{"formula": "ordered ZnSi0.5Ge0.5N2", "sg": "P21", "xc": "PBE+D3(BJ)", "remark": "doubtful: it includes the strain energy of another functional's geometry", "mixing enthalpy with respect to P21/c ZnGeN2 and P21/c ZnSiN2 [meV/atom]": 3.080}
{"formula": "ordered ZnSi0.25Ge0.75N2", "sg": "P1", "xc": "LDA", "remark": "doubtful: it includes the strain energy of another functional's geometry", "mixing enthalpy with respect to P21/c ZnGeN2 and P21/c ZnSiN2 [meV/atom]": 3.766}